Compound & Symmetry & Case & Method & Remark & Substitution energy [eV] \\
\hline
Mo1 Nb1 S8 W2 & P1 & Ta substitutional on W (TaW) (site 1 of 2), sublattice concentration 1/6 & DFT (PBEsol) & doubtful: it includes the strain energy of another functional's geometry & -0.6 \\
As1 Ga6 P2 Sb3 & P3m1 & Si substitutional on Sb (SiSb) (site 2 of 3), sublattice concentration 1/9 & DFT (LDA) & doubtful: it includes the strain energy of another functional's geometry & 0.4 \\
HfNi4Au & F-43m & Pd substituting for Ni, 1 in 16 & DFT (LDA) & doubtful: it includes the strain energy of another functional's geometry & 0.2 \\
Hf7TiC8 & C2/m & Zr substituting for Hf (site 4 of 4), 1 in 14 & DFT (PBEsol) & - & 0.2 \\
Ge3 Nb2 Ti3 & P6_3/mcm & vanadium substitutional on Ti, sublattice concentration 1/12 & PET-OMat-S (machine-learned potential) & - & 0.9 \\
Au1 Rh1 Zr1 & I4mm & Cu substitutional on Rh (CuRh), sublattice concentration 1/9 & DFT (PBEsol) & - & 0.2 \\
rhombohedral Bi2Te3 & - & Ta substitutional on Bi (TaBi), sublattice concentration 1/14 & DFT (r2SCAN) & doubtful: it includes the strain energy of another functional's geometry & 0.9 \\
Cr3 Ga1 Mn2 S8 & R-3m & Cu substitutional on Mn (CuMn), sublattice concentration 1/4 & WC & doubtful: it includes the strain energy of another functional's geometry & 0.6 \\
ZrPd2Sb & P63/mmc & Ga substituting for Sb, 1 in 8 & DFT (LDA) & doubtful: it includes the strain energy of another functional's geometry & -0.3 \\
Ir3 Ru1 & P6_3/mmc & Pd substitutional on Ir (PdIr), sublattice concentration 1/18 & DFT (r2SCAN) & - & 0.5 \\
tetragonal MoGe2 & - & Nb substitutional on Mo (NbMo), sublattice concentration 1/9 & DFT (r2SCAN) & - & -0.4 \\
AlB2-type HfB2 & P6/mmm & F substituting for B, 1 in 16 & SevenNet-0 (machine-learned potential) & - & 1.2 \\
Y4Zr3O12 & P-1 & V substituting for Zr (site 2 of 2), 1 in 6 & DFT (r2SCAN) & - & 4.0 \\
Hf5 Ru1 Zn4 & P4/mmm & Ti substitutional on Hf (TiHf) (site 1 of 3), sublattice concentration 1/20 & DFT (PBEsol) & - & 0.0 \\
LaCu2SnSb & Cmme & Pd substituting for Cu (5-fold site), 1 in 12 & DFT (r2SCAN) & - & -1.0 \\
Al4 Rh1 Ru3 & P4/mmm & Zn substitutional on Al (ZnAl) (next to 4 Rh and 4 Ru), sublattice concentration 1/16 & AM05 & doubtful: it includes the strain energy of another functional's geometry & 1.4 \\
ordered Hf0.5Zr0.5S1.75Te0.25 & Pm & Se substitutional on S (SeS) (site 3 of 7), sublattice concentration 1/14 & HSE06+D3(BJ) & doubtful: it includes the strain energy of another functional's geometry & 0.5 \\
TiS & P63/mmc & In substituting for Ti, 1 in 18 & DFT (r2SCAN) & - & 4.2 \\
In1 K1 O2 & R-3m & Si substitutional on In (SiIn), sublattice concentration 1/7 & DFT (PBEsol) & - & -0.8 \\
Bi1 N9 & P-1 & O substitutional on N (ON) (site 1 of 9), sublattice concentration 1/36 & mBEEF & doubtful: it includes the strain energy of another functional's geometry & -0.2 \\
Se1 Sn1 & I4/mmm & Br substitutional on Se (BrSe), sublattice concentration 1/18 & DFT (r2SCAN) & - & 0.0 \\
Cd2MnSbO6 & C2/m & Cu substituting for Cd, 1 in 8 & r2SCAN+rVV10 & not the ground state & 2.3 \\
ZnGeO3 ilmenite & - & Sn substitutional on Zn (SnZn), sublattice concentration 1/8 & hybrid DFT (HSE06) & - & 3.2 \\
Al1 Ga1 N1 Sb1 & Cc & O substitutional on N (ON), sublattice concentration 1/8 & MACE-MPA-0+D3(BJ) (machine-learned potential) & - & -3.1 \\
Mo1 Ta2 & C2/m & W substitutional on Mo (WMo), sublattice concentration 1/12 & vdW-DF-cx & doubtful: it includes the strain energy of another functional's geometry & 0.2 \\
S5 Se5 Sn3 Zr2 & P3m1 & Br substitutional on Se (BrSe) (site 5 of 5), sublattice concentration 1/15 & PET-OMat-S+D3(BJ) (machine-learned potential) & - & -0.7 \\
Au & Im-3m & Y substituting for Au, 1 in 32 & DFT (PBEsol) & doubtful & -2.6 \\
YAg2Al & Fm-3m & Zn substituting for Ag, 1 in 32 & r2SCAN+D3(BJ)+SOC & doubtful & -0.3 \\
Ag1 Cr1 S4 Ti1 & I2_12_12_1 & As substitutional on S (AsS) (next to 1 Ag, 2 Cr and 1 Ti), sublattice concentration 1/16 & DFT (LDA) & doubtful: it includes the strain energy of another functional's geometry & 2.0 \\
Ag1 Pd5 Se1 & P4/mmm & Mn substitutional on Pd (MnPd) (12-fold site), sublattice concentration 1/20 & DFT (r2SCAN) & - & -0.5 \\
Nb4 O12 V1 & P1 & Hf substitutional on Nb (Hf_Nb) (site 2 of 4), sublattice concentration 1/8 & hybrid DFT (HSE06) & doubtful: two programs disagree under PBEsol & -1.1 \\
MgBi2O6 & P42/mnm & P substituting for Bi, 1 in 8 & GAM & doubtful: it includes the strain energy of another functional's geometry & -2.0 \\